Simulation summary

cubic Ba7 Bi4 K1 O24 Sc4 (space group P-43m, no. 215) was studied in DFT-r2SCAN, where its mean atomic volume equals 15 Å³/atom.

Within DFT-r2SCAN, trigonal K1 La1 Mg3 O15 Sb4 (space group P-3, no. 147) is found to have a mean atomic volume of 13 Å³/atom.